Computed values

monoclinic Ga₂O₃, iron–zinc complex (Fe_Ga–Zn_Ga), lowest-energy configuration for each charge state by r²SCAN (remark: the supercell may bias an open shell's anisotropy; not checked against measurements) → formation energy sensitivity to equibiaxial tensile strain in the (001) plane for the defect with charge 0, ∂E_form/∂ε -12 meV/%, formation energy change per unit tensile strain under [100] uniaxial stress, defect charge 0 -5 meV/%
α-Al₂O₃, carbon–carbon complex (C_O–C_O), lowest-energy configuration for each charge state by r²SCAN (remark: the supercell may bias an open shell's anisotropy; not checked against measurements) → dΔE_f/dε for (001) in-plane biaxial strain (positive in tension), q = +1, εF = 0 at the VBM -186 meV/%, lowest slope of formation energy vs. tensile strain among defect orientations, uniaxial stress along [100], charge +1, Fermi level at the valence band maximum -75 meV/%, max ∂E_form/∂ε for [100] uniaxial stress, tension positive, maximum taken over orientations, charge state q = +1, εF = VBM -54 meV/%
monoclinic HfO₂ in P2₁/c, niobium–vacancy complex (Nb_Hf–V_O), lowest-energy configuration for each charge state by DD-r2SCAN (remark: the supercell may bias an open shell's anisotropy; not checked against measurements) → formation energy sensitivity to equibiaxial tensile strain in the (001) plane for the defect with charge 0, ∂E_form/∂ε 38 meV/%, formation energy change per unit tensile strain under [100] uniaxial stress, defect charge 0 9 meV/%
alpha-quartz SiO₂ in P3₂21, carbon–copper complex (C_O–Cuᵢ), lowest-energy configuration for each charge state by DD-r2SCAN (remark: the spin is unsure; the supercell may bias an open shell's anisotropy; not checked against measurements) → dΔE_f/dε for (001) in-plane biaxial strain (positive in tension), q = +1, εF = 0 at the VBM -85 meV/%, lowest slope of formation energy vs. tensile strain among defect orientations, uniaxial stress along [100], charge +1, Fermi level at the valence band maximum -69 meV/%, max ∂E_form/∂ε for [100] uniaxial stress, tension positive, maximum taken over orientations, charge state q = +1, εF = VBM -12 meV/%
HfZrO₄ in Pc, nitrogen–strontium complex (N_O–Sr_Hf), ordered alloy, lowest-energy configuration for each charge state by DD-r2SCAN (remark: the supercell may bias an open shell's anisotropy; not checked against measurements) → formation energy sensitivity to equibiaxial tensile strain in the (001) plane for the defect with charge 0, ∂E_form/∂ε -239 meV/%, formation energy change per unit tensile strain under [100] uniaxial stress, defect charge 0 -99 meV/%